Computed values

LDA+U run on MnAs2F12, 2D sheet finished: E_vac − E_VBM = 9.35 eV
evGW@r2SCAN run on In2ZnS2Se2 [P1, no. 1] finished: calculated widest DOS gap near the Fermi level E_F = 2.507 eV, calculated energy gap between occupied and unoccupied states = 2.507 eV